Within DFT-r2SCAN, LuAlO<sub>3</sub> (space group Ia-3) is found to have a computed least direct gap of 5.11 eV.
kyawthuite (BiSbO4) (space group C2/c) was studied in r2SCANh, where its computed least direct gap equals 4.37 eV, its density equals 8.40 g/cm³ and its energy above competing phases equals -78 meV/atom.
Ti3V2Ir2Ge (space group P-4m2) was studied in DFT-PBE, where its net moment equals 0.5 μB/atom.
Within r2SCAN+rVV10, FrCs3Cl4 (space group Im-3m) is found to have a net moment of 0.0 μB/atom.
Ti2CCl2 (space group P-3m1) was studied in r2SCAN+rVV10, where its computed band gap equals 0.0 eV.
Within r2SCAN+U, K<sub>2</sub>AgMoF<sub>6</sub> (space group Fm-3m) is found to have a volume of 17 Å³/atom.
Within DFT-HSE06, BaNH (space group I4mm) is found to have a computed band gap of 2.7 eV.
Within r2SCAN+rVV10, AgScTe<sub>2</sub> (space group P-3m1) is found to have an energy of formation of -0.9 eV/atom.
Within DFT-PBE, RbTlCl<sub>4</sub> (space group I4<sub>1</sub>/a) is found to have a density of 3.31 g/cm³, an energy above competing phases of -24 meV/atom and a cohesive energy of 2.61 eV/atom.
Within DFT-HSE06, Ba<sub>4</sub>CaCdBi<sub>4</sub> (space group I222) is found to have a computed band gap of 1.1 eV.
ScBr<sub>3</sub> (space group R-3) was studied in r2SCAN+D4, where its volume equals 31 Å³/atom.
Within the learned potential PET-MAD (on structures that it relaxed and DFT didn't), Ni<sub>6</sub>Be<sub>3</sub>Si (space group P4/mmm) (ion: Ni, by: vacancy) is found to have a migration barrier for Ni by vacancies, by a learned potential of 0.86 eV.
KAg<sub>2</sub>Br<sub>3</sub> (space group P-4m2) was studied in r2SCAN+rVV10, where its net moment equals 0.0 μB/atom.
Li<sub>5</sub>BO<sub>4</sub> (space group P2<sub>1</sub>/m) was studied in r2SCAN+rVV10, where its volume equals 8 Å³/atom.
Within r2SCAN+rVV10, Ba<sub>5</sub>Ru<sub>2</sub>O<sub>9</sub>Br<sub>2</sub> (space group P6<sub>3</sub>/mmc) is found to have a volume of 21 Å³/atom.
CaRu<sub>2</sub>B<sub>2</sub> (space group I4/mmm) (non-spin-polarized) was studied in DFT-r2SCAN, where its density equals 5.65 g/cm³, its cohesive energy equals 5.83 eV/atom and its states at Fermi level equals 0.36 per eV per atom.
Within r2SCAN+U fit to orders, Monte Carlo, Mn<sub>2</sub>TaMoO<sub>6</sub> (space group R3) (transition: Curie) is found to have a Curie temperature by the fit to orders of 209 K.
Within DFT-r2SCAN, WRu3Ga2 (space group Cmcm) (no spin) is found to have a density of 12.42 g/cm³, a cohesive energy of 5.73 eV/atom and a states at Fermi level of 0.087 per eV per atom.
Rb<sub>2</sub>NiP<sub>2</sub> (space group Cmcm) was studied in r2SCAN+rVV10, where its net moment equals 0.0 μB/atom.
K<sub>2</sub>Ga<sub>3</sub>Te<sub>4</sub> (space group R-3m) was studied in r2SCAN+rVV10, where its net moment equals 0.0 μB/atom.
hexagonal antiperovskite Ba<sub>3</sub>SbN was studied in DFT-r2SCAN, where its energy of formation equals -1.1 eV/atom.
Within r2SCAN+U, Sr<sub>2</sub>NiF<sub>7</sub> (space group C2/m) is found to have an energy of formation of -3.3 eV/atom.
Within r2SCAN+U, Ra<sub>3</sub>BaCo<sub>4</sub>O<sub>12</sub> (space group Cm) is found to have an energy of formation of -1.8 eV/atom.
Within r2SCAN+rVV10, Li<sub>5</sub>BiI<sub>2</sub> (space group P6<sub>3</sub>/mmc) is found to have an energy of formation of -1.0 eV/atom.